{"formula": "water attack on cluster-modeled SiGe (SiH2(GeH3)-OH) with Si-O bond rupture in aqueous solution", "case": "associative pathway in pure water, 3 extra explicit H2O", "xc": "ωB97M-V/C-PCM//B3LYP-D4", "remark": "this method missed its lab check; the change with temperature is unreliable", "log10 of the Eyring rate per bond in s⁻¹ (80 °C, in pure water)": -3.0, "log10 of the Eyring rate per bond in s⁻¹ (160 °C, in pure water)": -1.7}
{"formula": "OH⁻-mediated Zn–Te bond scission in the ZnTe model cluster Zn(OH)(H2O)2-TeH in water", "case": "hydrolysis reaction, 3 additional explicit waters, etchant concentration 1 mol/L", "xc": "PBE0-D3(BJ)/SMD//B3LYP-D4", "remark": "this method missed its lab check; the change with temperature is unreliable; the metal has fewer neighbors than in many solids, so may react far more easily than its film; the metal may hold too few waters; ωB97M-V's barriers on metals are below measured ones", "log10 of the Eyring rate per bond in s⁻¹ (80 °C, 1 mol/L of etchant)": 6.3}
{"formula": "aqueous cleavage of the Si-H bond of Si-H on the dimer of a nine-atom cage cut from Si(100) and capped with H (a cluster model of silicon) by acid hydrolysis with H3O⁺", "case": "adduct-free direct pathway, 1 M etchant, 3 added explicit waters", "xc": "LC-ωPBE-D3(BJ)/SMD//B3LYP-D4", "remark": "this method missed its lab check; the change with temperature is unreliable; probably too high, as the hydronium must stay beside the bond", "log10 of the Eyring rate per bond in s⁻¹ (80 °C, 1 mol/L of etchant)": -15.1, "log10 of the Eyring rate per bond in s⁻¹ (160 °C, 1 mol/L of etchant)": -11.7}